First-principles data

With r²SCAN, we obtain for Y3AlSi2 [Pnma] an atomic volume of 23 Å³ per atom. With r²SCAN, we obtain for Fr3EuF6 [R-3m] an atomic volume of 27 Å³ per atom. With r²SCAN, we obtain for Mn3NiRh12 [P4/mmm] an atomic volume of 14 Å³ per atom. Calculations on Ba2Ga3Al6 [No. 189] with r²SCAN yield an atomic volume of 22 Å³ per atom. Calculations on C10H8Cl4N2Re [No. 7] with r2SCAN+rVV10 yield an atomic volume of 13 Å³ per atom. Calculations on Tl2NbBr4Cl2 [No. 12] with r2SCAN+rVV10 yield an atomic volume of 29 Å³ per atom. With r²SCAN, we obtain for Hf2Ru3Ir3 [No. 47] an atomic volume of 15 Å³ per atom. Calculations on Cs3Rb2PuF9 [No. 164] with r²SCAN yield an atomic volume of 25 Å³ per atom.